First-principles data

TiPtSe4 (P2/m, monoclinic) by PBE+D3(BJ) → volume 20.7 Å³/atom